DFT results

Crystal, Space group, Method, Result
Hf2ZrGeO8, I-42m, r2SCAN, absolute value of the nuclear quadrupole coupling constant of zirconium 31.5 MHz; maximum zirconium nuclear quadrupole resonance (NQR) frequency 9.46 MHz; main component Vzz of the EFG tensor at Ge 4.71 ×10²¹ V/m²; Ge-site field-gradient asymmetry parameter 0.00; absolute value of the nuclear quadrupole coupling constant of germanium 22.3 MHz; maximum germanium nuclear quadrupole resonance (NQR) frequency 3.72 MHz
Rb2CuF6, I4/mmm, r2SCAN, volume per atom 16.7 Å^3/atom
BaCaPdSi3, Fmmm, r2SCAN, bare plasma frequency ωpl 2.60 eV; root-mean-square Fermi velocity 3.72 ×10⁵ m/s; bulk resistivity × electron mean free path 31.1 ×10⁻¹⁶ Ω m²; plasma frequency along the direction where it is lowest 1.47 eV; plasma frequency along the direction where it is highest 3.34 eV; electrical resistivity times electron mean free path (ρ·λ) for transport along the best axis 19.7 ×10⁻¹⁶ Ω m²
monoclinic Sc(O2)(PO4), "P2_1/c, No. 14", r2SCAN, computed energy band gap 2.92 eV